pristine W(110), H2O adsorbed on a full inhibitor layer of pyrrole (bound by pyrrole → C4H4N* + ½ H2; 4.7 per nm²), 1.48 nm² cell; r2SCAN+rVV10 (remark: this method missed its lab check on layers' densities and losses); molecular adsorption energy (negative if bound): -0.49 eV
pristine Rh(111), MoO2Cl2 adsorbed on a full inhibitor layer of aniline (bound by aniline → C6H6N* + ½ H2; 3.0 per nm²), less one molecule per cell,, 0.99 nm² cell; rev-vdW-DF2//r2SCAN+rVV10 (remark: not checked against measurements; its electronic state is in doubt; r2SCAN+rVV10's magnetism here may be an artefact); molecular adsorption energy (negative if bound): -2.31 eV
amorphous HfO<sub>2</sub> with 6.7 OH/nm², tetrakis(ethylmethylamido)hafnium adsorbed on a full inhibitor layer of acetic acid (bound by AcOH + OH* → C2H3O2* + H2O; 6.7 per nm²), 1.19 nm² cell; r2SCAN+rVV10 (remark: not checked against measurements; one patch of a glass that a learned potential made); molecular adsorption energy (negative if bound): -0.99 eV
pristine Co(0001), H2O adsorbed on a full inhibitor layer of acetylacetone (enol) (bound by Hacac → C5H7O2* + ½ H2; 2.7 per nm²), 1.47 nm² cell; r2SCAN+rVV10 (remark: this method missed its lab check on layers' densities and losses); molecular adsorption energy (negative if bound): -0.40 eV
hydroxylated monoclinic ZrO2(-111), with 4.5 bridging OH per nm², tetrakis(dimethylamido)zirconium adsorbed on a full inhibitor layer of acetylacetone (enol) (bound by Hacac + OH* → C5H7O2* + H2O; 3.0 per nm²), less one molecule per cell,, 1.33 nm² cell; rev-vdW-DF2//r2SCAN+rVV10 (remark: not checked against measurements; the reference layer relaxed to a lower form); molecular adsorption energy (negative if bound): -0.78 eV
amorphous MoO3 with 4.1 OH per nm² (a model of molybdenum's native oxide), carrying the product of O-H* + Ru(dmpd)2 → O-Ru(dmpd)* + Hdmpd, H2 adsorbed, 1.46 nm² cell; rev-vdW-DF2//r2SCAN+rVV10 (remark: not checked against measurements; one patch of a glass that a learned potential made; the precursor's own reaction is doubtful); molecular adsorption energy (negative if bound): -0.13 eV
bare TiN(100), H2 adsorbed on a full inhibitor layer of butanal (bound by butanal → C4H7O* + ½ H2; 5.6 per nm²), 1.78 nm² cell; optB88-vdW//r2SCAN+rVV10 (remark: r2SCAN+rVV10 missed its lab check on layers' densities and losses); molecular adsorption energy (negative if bound): -0.08 eV
dried a-SiO<sub>2</sub> with strained, exposed Si sites and 1.4 free OH/nm², methoxo(methyl)bis(methylcyclopentadienyl)hafnium adsorbed, 1.45 nm² cell; r2SCAN+rVV10 (remark: not checked against measurements; one patch of a glass that a learned potential made; the slab has a lower form); molecular adsorption energy (negative if bound): -2.16 eV